First-principles data

compound  case  functional  remark  result
amorphous InGaZnO_x (In/Ga/Zn molar ratio 4/2/3)  In atom (bonded to 5 O; to 6 O without the defect; 3.04 Å from the defect) at interstitial H (charge -1; as a hydroxyl; nearest metals Zn at 2.5 Å, Zn at 2.5 Å, In at 2.6 Å, In at 2.9 Å and In at 3.0 Å)  DFT-r2SCAN  such values missed their lab check, which had only other elements; a learned potential made the glass; it may ionize in a larger cell; metals trap two of the electrons, and in HSE06 such forms are almost never as stable as charge +1  C_Q(¹¹⁵In) -311 MHz; electric-field-gradient (EFG) asymmetry η 0.80
a-InGaZnO4 at a low density of 5.53 g/cm³  In atom (bonded to 5 O; 3.61 Å from the defect) at an O vacancy (charge +2; the missing O was bonded to 1 In and 2 Ga; nearest metals In at 2.1 Å, Ga at 2.6 Å, Ga at 2.6 Å, In at 3.3 Å and Zn at 3.4 Å)  LAK on r2SCAN geometries  such values missed their lab check, which had only other elements; a learned potential made the glass; the sign means little, as η is near 1  C_Q(¹¹⁵In) 161 MHz
amorphous InGaZnO_x (In/Ga/Zn molar ratio 2/3/1)  In atom (bonded to 6 O; 3.18 Å from the defect) at interstitial H (charge +1; as a hydroxyl; nearest metals Ga at 2.4 Å, Ga at 2.5 Å, Ga at 2.8 Å, Ga at 2.8 Å and In at 3.2 Å)  LAK on r2SCAN geometries  such values missed their lab check, which had only other elements; a learned potential made the glass  C_Q(¹¹⁵In) -176 MHz
amorphous InGaZnO_x (In/Ga/Zn molar ratio 5/1/6)  In atom (bonded to 5 O at 2.05 to 2.22 Å), no defects, quench #2  LAK on r2SCAN geometries  such values missed their lab check, which had only other elements; a learned potential made the glass  C_Q(¹¹⁵In) 125 MHz
amorphous InGaZnO_x (In/Ga/Zn molar ratio 2/1/1)  In atom (with a share of the trapped electrons; neighbours O at 2.13, 2.28, 2.32 and 2.37 Å; nearest metal Ga at 2.81 Å; 1.89 Å from the defect) at an O vacancy (charge 0; the missing O was bonded to 2 In and 1 Ga; nearest metals Ga at 1.6 Å, In at 1.9 Å, In at 2.6 Å, Zn at 2.7 Å and Zn at 2.9 Å)  DFT-r2SCAN  such values missed their lab check, which had only other elements; a learned potential made the glass; the sign means little, as η is near 1  C_Q(¹¹⁵In) -350 MHz; electric-field-gradient (EFG) asymmetry η 0.99
amorphous indium gallium oxide with an atomic In:Ga ratio of 3:1  In atom (bonded to 5 O; 3.42 Å from the defect) at interstitial H (charge -1; as a hydroxyl; nearest metals In at 2.6 Å, In at 2.6 Å, In at 3.2 Å, Ga at 3.2 Å and In at 3.3 Å)  HSE06 on r2SCAN geometries  such values missed their lab check, which had only other elements; a learned potential made the glass; it may ionize in a larger cell; metals trap two of the electrons, and in HSE06 such forms are almost never as stable as charge +1  C_Q(¹¹⁵In) 205 MHz
amorphous InGaZnO_x (In/Ga/Zn molar ratio 2/2/1)  In atom (bonded to 5 O and 1 H; to 5 O without the defect; 1.92 Å from the defect) at interstitial H (charge -1; as H on metal; nearest metals In at 1.9 Å, In at 1.9 Å, Zn at 3.0 Å, Ga at 3.3 Å and In at 3.4 Å)  HSE06 on r2SCAN geometries  such values missed their lab check, which had only other elements; a learned potential made the glass; usually not the lowest form at this charge; the sign means little, as η is near 1  C_Q(¹¹⁵In) -185 MHz
amorphous indium gallium oxide with an atomic In:Ga ratio of 1:5  In atom (bonded to 6 O at 2.07 to 2.28 Å), no defects, quench #1  LAK on r2SCAN geometries  such values missed their lab check, which had only other elements; a learned potential made the glass  C_Q(¹¹⁵In) -212 MHz